DFT results

ordered In₀.₁₂₅Ga₀.₈₇₅P in R3m, no. 160 / r²SCAN / calculated band gap 1.54 eV